Simulation summary

Within RPBE, ScRhAl (2 1 0) (space group Pnma) is found to have an adsorption energy of H by RPBE of -0.438 eV, an adsorption energy of CO by RPBE of -1.38 eV and an adsorption energy of H less that of CO by RPBE of 0.95 eV.

YRh2Sn (space group I4/mmm) was studied in DFT (r2SCAN), where its energy of the cheapest swap of two unlike atoms equals 1.52 eV.